{"formula": "Nb6Cr5Ni", "sg": "Immm", "xc": "DFT-HSE06", "calculated band-gap energy [eV]": 0.0}
{"formula": "In8Pb2AsP3", "sg": "Pm", "xc": "r2SCAN+rVV10", "ΔE_f [eV atom⁻¹]": -0.1}
{"formula": "CaScZn2Ge2", "sg": "P-3m1", "xc": "DFT-r2SCAN", "electronic DOS in a window of about ±0.2 eV centered on the Fermi energy [states/eV per atom]": 0.336}
{"formula": "Ca2Sc3Se6", "sg": "C2/m", "xc": "DFT-PBEsol", "electronic DOS in a window of about ±0.4 eV centered on the Fermi energy [states/eV per atom]": 0.324, "G_Hill [GPa]": 36.85, "isotropic Young's modulus in the Voigt–Reuss–Hill (VRH) scheme [GPa]": 90.55, "VRH Poisson's ratio": 0.229, "longitudinal acoustic velocity (polycrystalline average) [km/s]": 4.864, "isotropic aggregate V_S [km/s]": 2.884}
{"formula": "Cr2Te2ClI", "sg": "Pmm2", "xc": "DFT-HSE06", "calculated band-gap energy [eV]": 0.0}
{"formula": "chalcopyrite CuGaTe2", "sg": "I-42d", "case": "uniaxial strain ε = -0.5% along [110]", "xc": "GLLB-SC", "electron effective mass m* [mₑ]": 0.07}
{"formula": "UAl3", "sg": "Pm-3m", "case": "+2.25% [001] uniaxial strain, lateral dimensions fixed", "xc": "DFT-PBEsol", "remark": "not the ground state", "magnetic moment [Bohr magnetons per atom]": 0.6}
{"formula": "Hf4Ir3Au", "sg": "Pm", "xc": "DFT-r2SCAN", "mean Ir-site bond distance (CN = 9) [Å]": 2.824}
{"formula": "CaCo2Ga2", "sg": "I4/mmm", "case": "fixed CaCo2Si2 cell", "xc": "DFT-r2SCAN", "bulk modulus K [GPa]": 144}
{"formula": "InYAl2N4", "sg": "P3m1", "case": "-3% equibiaxial strain in (0001)", "xc": "DFT-HSE06", "calculated band-gap energy [eV]": 2.4}
{"formula": "YAuSi", "sg": "P6_3/mmc", "case": "fixed YCuSi cell", "xc": "DFT-HSE06", "calculated band-gap energy [eV]": 0.0}
{"formula": "AgNiIn2", "sg": "P3m1", "xc": "rSCAN", "remark": "doubtful: the k-mesh, or the interpolation on it, may be too coarse", "electronic DOS in a window of about ±0.2 eV centered on the Fermi energy [states/eV per atom]": 0.491, "average v_F [10⁵ m/s]": 6.038}